Calculations on Sc$_{3}$P [Pnma, orthorhombic] with r2SCAN yield a theoretical E$_{gap}$ of 0.00 eV.
With HSEsol, we obtain for a Sb$_{5}$Se$_{8}$(001) slab [F$\bar{4}$3m, cubic] (5.8 Å film) (remark: doubtful: it includes the strain energy of another functional's geometry) a surface formation energy of 0.11 J/m2.